Q: What does HSE06 ΔSCF on r²SCAN+rVV10 geometries give for a surface O atom (bonded to 2 Hf, and to Hf of the adsorbate; accepting an H bond from O; 0.4 Å below the adsorbate-free surface's top heavy atom) beside intact adsorbed HfCl4 on aminated (001) surface of monoclinic HfO₂ with 3.8 bridging NH₂ and 3.8 bridging OH groups per nm² (surface concentration Γ = 0.95 nm⁻²) (remark: its lab check passed, but had no case like this; the surface is metastable, as it has a lower form)?
A: The core-level O 1s binding energy (from the vacuum level of the adsorbate-free surface, calibrated to one measured line) is 535.06 eV and the core-level O 1s binding-energy shift (relative to the substrate's own line) is 0.36 eV.

Task: estimate the HSE06 ΔSCF on r²SCAN+rVV10 geometries result for an O atom (in a molecule with no bond to the surface; bonded to C; accepting 2 H bonds from O) of intact adsorbed EtCOOH on hydroxylated α-Al₂O₃(0001) termination with 15.3 μ-OH/nm² (surface concentration Γ = 0.73 nm⁻²).
Answer: core-level O 1s binding energy (from the vacuum level of the adsorbate-free surface, calibrated to one measured line) 536.53 eV and core-level O 1s binding-energy shift (relative to the substrate's own line) 2.38 eV

Q: What does PBEsol ΔSCF on r²SCAN+rVV10 geometries give for an O atom (bonded to C, and to Zr of the surface) of intact adsorbed tBuCOOH on hydroxylated m-ZrO₂(1̄11) slab with 4.5 bridge-bonded OH per nm² of surface (surface concentration Γ = 0.75 nm⁻²) (remark: its lab check passed, but had no case like this; at best metastable, as a reacted form is lower)?
A: The core-level O 1s binding energy (from the vacuum level of the adsorbate-free surface, calibrated to one measured line) is 537.15 eV and the core-level O 1s binding-energy shift (relative to the substrate's own line) is 2.32 eV.

Task: estimate the HSE06 ΔSCF on r²SCAN+rVV10 geometries result for a surface O atom (bonded to Si, and to Ga of the adsorbate; 0.3 Å below the adsorbate-free surface's top heavy atom) beside the adsorbed product of the step O-Ga(NMe2)2* + H → O-Ga(NMe2)* + HNMe2 (earlier: Ga(NMe2)3 monomer binds at O-H and loses NMe2 as HNMe2) on OH-terminated α-cristobalite SiO₂(101) bearing 4.9 single Si–OH groups per square nanometer (surface concentration Γ = 0.61 nm⁻²) (remark: its lab check passed, but had no case like this; the product may have lower forms).
Answer: core-level O 1s binding energy (from the vacuum level of the adsorbate-free surface, calibrated to one measured line) 536.47 eV and core-level O 1s binding-energy shift (relative to the substrate's own line) -1.48 eV

Q: What does PBEsol ΔSCF on r²SCAN+rVV10 geometries give for a surface O atom (bonded to 2 Ti, and to Zn of the adsorbate; level with the adsorbate-free surface's top heavy atom; one of 2 alike) beside the adsorbed product of the step ZnEt2 → ZnEt* + Et* on bare TiO₂ rutile (110) surface (surface concentration Γ = 0.87 nm⁻²) (remark: its lab check passed, but had no case like this; the product may have lower forms)?
A: The core-level O 1s binding energy (from the vacuum level of the adsorbate-free surface, calibrated to one measured line) is 535.69 eV and the core-level O 1s binding-energy shift (relative to the substrate's own line) is -0.42 eV.

Task: estimate the r²SCAN ΔSCF on r²SCAN+rVV10 geometries result for a surface O atom (bonded to 3 Zn, and to Xe of the adsorbate; 1.4 Å below the adsorbate-free surface's top heavy atom) beside reacted XeF2 (split into FXe (on O) and F (on Zn)) on fluorinated w-ZnO(101̄0), 11.9 F nm⁻² (surface concentration Γ = 0.75 nm⁻²) (remark: its lab check passed, but had no case like this; the surface is metastable, as it has a lower form; other products may be lower).
Answer: core-level O 1s binding energy (from the vacuum level of the adsorbate-free surface, calibrated to one measured line) 537.51 eV, core-level O 1s binding-energy shift (relative to the substrate's own line) 0.33 eV, initial-state part of the O 1s shift (relative to the substrate's own line) 0.38 eV and final-state (screening) part of the O 1s shift (relative to the substrate's own line) -0.05 eV